| Formula | Space group | Functional | Result |
|---|---|---|---|
| TiMn2As | Cmcm | r²SCAN | theoretical density 6.79 g/cc; energy relative to the most stable decomposition products 33 meV per atom; cohesive energy per atom 4.04 eV per atom; N(E_F) 0.62 per eV per atom |
| NaRbSe | Pnma | r²SCAN+rVV10 | theoretical density 3.54 g/cc; cohesive energy per atom 2.86 eV per atom |
| RhSiSr | P4/nmm | r²SCAN+rVV10 | theoretical density 4.99 g/cc; energy relative to the most stable decomposition products -15 meV per atom; cohesive energy per atom 5.03 eV per atom; N(E_F) 0.43 per eV per atom |
| AgLaSb₂ | P4/nmm | r²SCAN | theoretical density 7.57 g/cc; cohesive energy per atom 3.82 eV per atom; N(E_F) 0.167 per eV per atom |